DFT results

Q: What does r²SCAN give for Se_S (site 2 of 3) in monoclinic PtS6Ta2 (space group C2/m, monoclinic) (1-in-18 replacement) (remark: doubtful: it includes the strain energy of another functional's geometry)?
A: The substitution energy is 0.36 eV.

Task: estimate the MACE-MPA-0 (machine-learned potential) result for P_O (site 1 of 4) in monoclinic GeO4Sr2 (space group P21/c, monoclinic) (1-in-16 replacement).
Answer: substitution energy 5.46 eV

Task: estimate the GGA-PBEsol result for Si_P (site 1 of 4) in monoclinic AlAs2Ga5P4 (space group Pm, monoclinic) (1-in-8 replacement).
Answer: substitution energy 1.66 eV

Task: estimate the r²SCAN result for Co_Mn in tetragonal AlAu5Mn (space group P4/mmm, tetragonal) (1-in-4 replacement) (remark: doubtful: the run may have ended in a false, metastable or unconverged electronic or spin state).
Answer: substitution energy 1.59 eV